First-principles data

Compound, Symmetry, System, Theory, Remark, Result
Ti3AlC(001)/a-HfO2/Ti3AlC(001) stack, -, "Si on Hf's site (3.2 Å into the amorphous HfO2 from the electrode's outer plane; nearest its centre are Si at 0.0 Å, O at 1.6 Å and O at 1.6 Å) in a stack", PBEsol on r²SCAN geometries, atoms' shifts narrowly missed their lab check; one small model of the interface; the stack's own moments are left out, defect-induced initial-state Ti 2p CLS of a single atom at 3.5 Å from the centre of the defect -0.04 eV; defect-induced initial-state Hf 4f CLS of a single atom at 3.7 Å from the centre of the defect 0.28 eV; defect-induced initial-state O 1s CLS of a single atom at 3.7 Å from the centre of the defect 0.18 eV
reaction Mo(N(CH3)2)3* → Mo(N(CH3)2)2* + N(CH3)2* on Mo/N-terminated β-Mo2N(001), -, -, rev-vdW-DF2, this method missed its lab check; the program warned about an electronic state, E_a from the adsorbed reactant 0.88 eV
baddeleyite (zirconium oxide), -, "vacancy–fluorine complex (V_{O}–F_{O}), most stable geometry for each charge state", DD-r²SCAN, not checked against measurements, "relaxation volume ΔV_rel of the +1 charge state, Fermi energy at the valence band edge -1.5 Å³; relaxation volume at charge +1, Fermi level at the bottom of the conduction band -1.1 Å³; gradient of formation energy against tensile biaxial strain, (001) plane, charge +1, p-type limit (E_F at VBM) 13 meV/%; slope of defect formation energy vs. tensile strain, uniaxial stress along [100], charge +1, Fermi level at the valence band edge 32 meV/%"
GaCl3(OH2) → GaCl3 + H2O (gas phase), -, -, ωB97M-V//ωB97X-D3(BJ), not checked against measurements, 0 K bond dissociation energy 0.80 eV
amorphous InGaZnO4 with a low mass density of 4.75 g cm⁻³, -, "O atom (neighbours Ga at 1.83 Å (which has 4 O), Zn at 1.98 Å (4 O), In at 2.18 Å (3 O); 3.72 Å from the defect) at an O vacancy (charge 0; the missing O was bonded to 3 In; nearest metals In at 1.9 Å, In at 2.0 Å, In at 3.0 Å, Zn at 3.3 Å and In at 3.6 Å), 1 eV line broadening, absolute energy scale set by the measured peak of ZnO", r²SCAN with a full core hole, not checked against measurements; a learned potential made the glass, "O K-edge σ_abs at peak 1 of 3 0.95 Mb; O K-edge XANES peak height (absolute cross section, 2nd of 3 peaks) 0.78 Mb; O K-edge absorption cross section at the 3rd of 3 peaks 0.50 Mb"
elementary step cyclo[CCCH2CH2CHCHCH2CH2]* + O* -> cyclo[CCCH2CH2CHCHCH2CH]* + OH* on the Ru(0001) surface, -, -, harmonic transition-state theory on optB88-vdW//rev-vdW-DF2, the same calculation in rev-vdW-DF2 missed its lab check on barriers, log10 of the forward rate constant in site⁻¹ s⁻¹ at 200 °C and unit coverages -1.9; log10 of the forward rate constant in site⁻¹ s⁻¹ at 300 °C and unit coverages 0.7; log10 of the forward rate constant in site⁻¹ s⁻¹ at 400 °C and unit coverages 2.5; base-10 logarithm of the per-site reverse rate constant in s⁻¹ at 300 °C and unit coverages 4.3
isolated neutral Si–Re diatomic system, -, "most stable electronic state found, E = 0 for the dissociated atoms", scalar-relativistic LDA, "not checked against measurements; lacks spin-orbit coupling, which matters here", interaction potential at an internuclear distance of 0.9 Å 182.0 eV; interaction potential at an internuclear distance of 1 Å 113.1 eV; interaction potential at an internuclear distance of 1.1 Å 70.59 eV; interaction potential at an internuclear distance of 1.2 Å 44.37 eV; interaction potential at an internuclear distance of 1.3 Å 27.44 eV; interaction potential at an internuclear distance of 1.4 Å 15.96 eV
gas-phase dissociative electron attachment e⁻ + ZrCl2(NEt2) → ZrCl(NEt2)⁻ + Cl, -, -, ωB97M-V//ωB97X-D3(BJ), not checked against measurements, 0 K thermochemical limit for the reaction 4.58 eV
"substrate-free Hf0.5Zr0.5O2 film with a thickness of 6 cation layers, cut parallel to the (010) plane of the polar Pca21 crystal", -, "c-axis polarization, alternating hafnium and zirconium planes, H2O uptake of 1 per 27 Å² per side", r²SCAN+rVV10, the same calculation in HSE06 missed its lab check; sensitive to the arrangement of H; the k-mesh can miss a band edge, ionisation potential from the bulk valence band maximum averaged over the two faces 6.88 eV
"HI adsorbed on the clean, buckled-dimer Ge(100)-p(2×2) surface", -, "coverage 0.78 per nm², reacted: split into I (on Ge) and H (on Ge), 1 I-H bond opened", r²SCAN+rVV10, -, shortest bond from adsorbate I to surface Ge 2.56 angstrom; shortest bond from adsorbate H to surface Ge 1.54 angstrom
gas-phase reaction HfCpCl3 + SiH3OH → Hf(OSiH3)CpCl2 + HCl, -, "second reactant: a molecular model of a lone silanol, in its smallest model; surface modeled: silica", ωB97M-V//ωB97X-D3(BJ), -, "transmission coefficient κ (Eckart tunneling, highest TS, 100 °C) 1; transmission coefficient κ (Eckart tunneling, highest TS, 200 °C) 1; transmission coefficient κ (Eckart tunneling, highest TS, 300 °C) 1; transmission coefficient κ (Eckart tunneling, highest TS, 400 °C) 1"
CH3CCH adsorbed on the Al/Ir-terminated IrAl(110) surface, -, -, r²SCAN+rVV10//rev-vdW-DF2, the same calculation in rev-vdW-DF2 missed its lab check, adsorption energy (negative values indicate binding) -3.02 eV; energy of formation from CH4(g) and H2(g) 2.29 eV
Si(111) surface with each topmost Si atom bonded to one H atom, -, "etch step (*Si)SiH3 + HF(g) + H2O(g) → *SiH + H2O(g) + SiH3F(g) (HF breaking the last Si-Si back bond, with H2O as the proton's relay), 1.15 nm² slab model", RPBE//r²SCAN+rVV10, r2SCAN+rVV10 missed its lab check on barriers, activation barrier relative to the adsorbed reactants 1.52 eV; TS energy relative to isolated reactants 1.27 eV; backward barrier from the surface-bound products 2.18 eV
copper, Fm-3m, "manganese impurity atom on the (111) facet, Mn adsorbed against a close-packed step (type B, triangular microfacet), adatom spacing 7.6 Å along the step, unreconstructed vicinal (332) with 11.7 Å terraces", PBEsol, -, Δz above the unrelaxed step-edge atoms -0.10 angstrom; lateral distance from the unrelaxed step edge (positive towards the lower terrace) 2.16 angstrom; shortest Mn-Cu interatomic distance 2.46 angstrom
"dissociative (e,2e) ionization of gas-phase TeH(CF3) to CF3⁺ and neutral TeH", -, -, PBE0-D3(BJ)//ωB97X-D3(BJ), not checked against measurements, 0 K thermochemical limit for the reaction 11.16 eV
heavily Sn-doped 4H-SiC (P6_3mc) with 2.78% substitution on the C sublattice (1.3×10²¹ cm⁻³), -, "periodic neutral impurity centers of 3m symmetry, hexagonal site with a first shell of 4 Si, pristine r2SCAN lattice vectors, non-SOC calculation", TASK on r²SCAN geometries, "not checked against measurements; another form is close in energy, and other methods may prefer it; the valence band edge is ill-defined", calculated mean energy of the Sn p level in the gap (above the valence band edge) 0.77 eV; calculated bottom of the Sn p level in the gap (above the valence band edge) 0.16 eV; calculated top of the Sn p level in the gap (above the valence band edge) 1.46 eV; electron filling of the tin p level in the bandgap 100 %; share on Sn of the Sn p level in the gap 34 %
excess Li atom in non-crystalline Si2N2O, -, Fermi energy at midgap, HSE06 on r²SCAN geometries, not checked against measurements; a learned potential made the glass; the guest binds to a flaw of the glass in some cells, most stable charge state 1 e
the reaction SiClI* → SiI* + Cl* on Si-terminated tetragonal MoSi2(112), -, -, rev-vdW-DF2, not checked against measurements; the surface itself rearranges, "energy change of the surface reaction, each species adsorbed on its own -0.31 eV"
β-trisilicon tetranitride, P63/m, "hafnium at the silicon position (Hf_{Si}), charge -1, spin 1/2, about Cs symmetry, nucleus: Si with 4 N at 1.65 to 1.75 Å, 3.06 Å from the atom with the most spin, mean of 2 alike", HSE06, the isotropic part lacks core polarization, ²⁹Si HFC A_xx (principal value of smallest magnitude) -60.6 MHz; intermediate-magnitude principal value of the ²⁹Si hyperfine tensor -60.8 MHz; largest-magnitude principal component of A(²⁹Si) -70.0 MHz
isolated neutral In–Tl diatomic system, -, "collision treated classically, repulsive wall only, lowest state found, as a function of relative translational energy", scalar-relativistic Hartree-Fock, not checked against measurements, σ_m at 100 eV 5.93 Å²; σ_m at 300 eV 3.92 Å²; σ_m at 1000 eV 2.24 Å²; σ_m at 3000 eV 1.26 Å²
BF3 adsorbed on amorphous Al2O3 (F: 7.2 nm⁻²), -, "not dissociated, surface concentration 0.90E14 cm-2", r²SCAN+rVV10, "one small patch, and a learned potential made the glass; the surface is metastable, as it has a lower form; a bond of the surface opens", net QTAIM charge of the adsorbate -0.10 e; vacuum-level change caused by the adsorbate 0.65 eV
gas-phase ligand exchange between RuF5 and BH3 to form RuHF4 and BH2F, -, -, ωB97M-V//ωB97X-D3(BJ), not checked against measurements, enthalpy of reaction at 298 K -243.4 kJ/mol; Gibbs free energy of reaction at 100 °C and 1 bar -249.5 kJ/mol; Gibbs free energy of reaction at 200 °C and 1 bar -250.8 kJ/mol; Gibbs free energy of reaction at 300 °C and 1 bar -252.1 kJ/mol; Gibbs free energy of reaction at 400 °C and 1 bar -253.2 kJ/mol
bare TiN(100) surface, -, "reaction HfCl4 → HfCl3* + Cl*, slab cell with a surface area of 1.16 nm²", RPBE//r²SCAN+rVV10, r2SCAN+rVV10 missed its lab check on barriers, activation energy from the adsorbed state 1.43 eV; E_TS relative to the separated reactants 0.07 eV
amorphous TiO2 with 4.1 OH per nm², -, "HfCl4 adsorbed on a full inhibitor layer of pyridine (bound by pyridine + H* → C5H6N*; 1.4 per nm²), 1.46 nm² cell, gas at 10 Pa", transition-state theory on optB88-vdW//r²SCAN+rVV10, not checked against measurements; one patch of a glass that a learned potential made; the reference layer relaxed to a lower form; with estimated vibrations, "log10 of the equilibrium fractional coverage by the intact molecule at 250 °C, ignoring reactions 0.0"